{"compound": "HfZrO4", "space_group": "Cmmm", "system": "In on Zr's site", "method": "r2SCAN", "distance from the In atom to its nearest neighbour, O (charge 0) [Å]": 2.14, "displacement of the In atom from the lattice site (charge 0) [Å]": 0.08, "distance from the In atom to its nearest neighbour, O (charge -1) [Å]": 2.14, "displacement of the In atom from the lattice site (charge -1) [Å]": 0.00}
{"compound": "cubic Sc2O3", "space_group": "Ia-3", "system": "In on Sc's site, on the 8a site with 6 O neighbours at a mean 2.12 Å", "method": "DD-RSH-CAM", "remark": "this charge state isn't settled", "distance from the In atom to its nearest neighbour, O (charge -2) [Å]": 2.46, "displacement of the In atom from the lattice site (charge -2) [Å]": 0.47}
{"compound": "cassiterite (tin dioxide)", "system": "In_Sn", "method": "DD-RSH-CAM", "distance from the In atom to its nearest neighbour, O (charge +1) [Å]": 2.01, "displacement of the In atom from the lattice site (charge +1) [Å]": 0.33, "distance from the In atom to its nearest neighbour, O (charge 0) [Å]": 2.08, "displacement of the In atom from the lattice site (charge 0) [Å]": 0.14, "distance from the In atom to its nearest neighbour, O (charge -1) [Å]": 2.14, "displacement of the In atom from the lattice site (charge -1) [Å]": 0.00}
{"compound": "ceria (cerium dioxide)", "space_group": "Fm-3m", "system": "In_Ce", "method": "r2SCAN", "remark": "this charge state isn't settled", "distance from the In atom to its nearest neighbour, O (charge +3) [Å]": 2.15, "displacement of the In atom from the lattice site (charge +3) [Å]": 0.47}
{"compound": "YAG (YAG)", "system": "In_Al, Wyckoff 16a site, 6-fold coordinated by O, mean neighbour distance 1.92 Å", "method": "r2SCAN", "distance from the In atom to its nearest neighbour, O (charge 0) [Å]": 2.12, "displacement of the In atom from the lattice site (charge 0) [Å]": 0.00}
{"compound": "rhombohedral yttrium oxyfluoride", "space_group": "R-3m", "system": "In_Y", "method": "r2SCAN", "remark": "this charge state isn't settled", "distance from the In atom to its nearest neighbour, O (charge +3) [Å]": 2.10, "displacement of the In atom from the lattice site (charge +3) [Å]": 0.48, "distance from the In atom to its nearest neighbour, O (charge +2) [Å]": 2.08, "displacement of the In atom from the lattice site (charge +2) [Å]": 0.40, "distance from the In atom to its nearest neighbour, O (charge +1) [Å]": 2.12, "displacement of the In atom from the lattice site (charge +1) [Å]": 0.12}
{"compound": "MgO", "space_group": "Fm-3m", "system": "In on Mg's site", "method": "HSE06", "distance from the In atom to its nearest neighbour, O (charge +1) [Å]": 2.14, "displacement of the In atom from the lattice site (charge +1) [Å]": 0.00, "distance from the In atom to its nearest neighbour, O (charge -1) [Å]": 2.35, "displacement of the In atom from the lattice site (charge -1) [Å]": 0.00}
{"compound": "Pb2ZrTiO6", "space_group": "R3m", "system": "In on Ti's site", "method": "HSE06", "remark": "this charge state isn't settled", "distance from the In atom to its nearest neighbour, O (charge 0) [Å]": 2.09, "displacement of the In atom from the lattice site (charge 0) [Å]": 0.06, "distance from the In atom to its nearest neighbour, O (charge -1) [Å]": 2.09, "displacement of the In atom from the lattice site (charge -1) [Å]": 0.06}